{"formula": "Hf₀.₅Zr₀.₅O₂ in the tetragonal P42/nmc structure with Nd replacing 18.8% of the cations, charge-balanced by vacancies on 4.69% of the O sites", "case": "σ = 0, single SQS configuration, Hf₁₃Zr₁₃Nd₆O₆₁", "xc": "PBEsol", "remark": "not checked against measurements; the tetragonal cell is distorted, and is tetragonal only on average; the cell is held, and may deform if free; nearer to cubic than to tetragonal", "tr(ε∞)/3": 5.21}
{"formula": "tetragonal (P42/nmc) ZrO₂ doped with Si on 3.12% of the cation sites, plus uncompensated vacancies on 1.56% of the O sites", "case": "σ = 0, single SQS configuration, Zr₃₁SiO₆₃", "xc": "HSE06", "remark": "not checked against measurements", "tr(ε∞)/3": 4.87}
{"formula": "titanium-doped tetragonal-phase Hf₀.₅Zr₀.₅O₂ (P42/nmc), doping level 6.25% of cation sites", "case": "film constrained in plane to the (001) net of the polar phase, biaxially strained by -3%, own lowest-energy orientation, alloy modeled by one Hf₁₅Zr₁₅Ti₂O₆₄ SQS", "xc": "r²SCAN", "remark": "not checked against measurements; the tetragonal cell is distorted, and is tetragonal only on average", "tr(ε∞)/3": 4.92}
{"formula": "Hf₀.₅Zr₀.₅O₂ in the polar orthorhombic Pca2_1 structure with Gd replacing 12.5% and Ti replacing 6.25% of the cations, charge-balanced by vacancies on 3.12% of the O sites", "case": "σ = 0, single SQS configuration, Hf₁₃Zr₁₃Gd₄Ti₂O₆₂", "xc": "PBEsol", "remark": "not checked against measurements; the polar phase is strongly distorted", "tr(ε∞)/3": 5.29}
{"formula": "tetragonal (P42/nmc) HfO₂ doped with Si on 6.25% of the cation sites, plus uncompensated vacancies on 1.56% of the O sites", "case": "σ = 0, single SQS configuration, Hf₃₀Si₂O₆₃", "xc": "HSE06", "remark": "not checked against measurements; the tetragonal cell is distorted, and is tetragonal only on average", "tr(ε∞)/3": 4.49}
{"formula": "Cr-substituted m-phase ZrO₂ (P21/c) with a Cr cation fraction of 6.25% and a compensating O-vacancy fraction of 1.56%", "case": "σ = 0, single SQS configuration, Zr₃₀Cr₂O₆₃", "xc": "r²SCAN", "remark": "not checked against measurements", "tr(ε∞)/3": 4.86}
{"formula": "Hf₀.₅Zr₀.₅O₂ in the tetragonal P42/nmc structure with Al replacing 6.25% of the cations, charge-balanced by vacancies on 1.56% of the O sites", "case": "film constrained in plane to the (111) net of the polar phase, biaxially strained by +2%, own lowest-energy orientation, alloy modeled by one Hf₁₅Zr₁₅Al₂O₆₃ SQS", "xc": "r2SCAN+rVV10", "remark": "not checked against measurements; the tetragonal cell is distorted, and is tetragonal only on average", "tr(ε∞)/3": 4.76}
{"formula": "monoclinic (P21/c) HfO2 with La on 3.12% of the cation sites, Al on 3.12% of the cation sites and compensating vacancies on 1.56% of the O sites", "case": "stress-free, one quasi-random Hf30LaAlO63 cell", "xc": "r2SCAN+rVV10", "remark": "not checked against measurements", "tr(ε∞)/3": 4.54}
{"formula": "Sc,F-codoped t-ZrO₂ (P42/nmc) with 6.25% Sc on the cation sublattice and 3.12% F on the anion sublattice", "case": "σ = 0, single SQS configuration, Zr₃₀Sc₂O₆₂F₂", "xc": "r²SCAN", "remark": "not checked against measurements", "tr(ε∞)/3": 4.97}
{"formula": "P42/nmc-phase HfO₂ with 12.5% La and 6.25% Ti cation substitution, compensated by vacancies on 3.12% of the O sites", "case": "σ = 0, single SQS configuration, Hf₂₆La₄Ti₂O₆₂", "xc": "LDA", "remark": "not checked against measurements; the tetragonal cell is distorted, and is tetragonal only on average", "tr(ε∞)/3": 5.21}
{"formula": "Al-substituted m-phase Hf₀.₅Zr₀.₅O₂ (P21/c) with an Al cation fraction of 6.25% and a compensating O-vacancy fraction of 1.56%", "case": "σ = 0, single SQS configuration, Hf₁₅Zr₁₅Al₂O₆₃", "xc": "r2SCAN+rVV10", "remark": "not checked against measurements", "tr(ε∞)/3": 4.61}
{"formula": "lanthanum-substituted ZrO₂ in the ferroelectric o-phase (Pca21) with a cation doping level of 6.25%, a compensating vacancy concentration of 1.56% of O sites and sequential dopant filling of adjacent (001) cation layers", "case": "no external stress, supercell composition Zr₃₀La₂O₆₃", "xc": "LDA", "remark": "not checked against measurements", "tr(ε∞)/3": 5.46}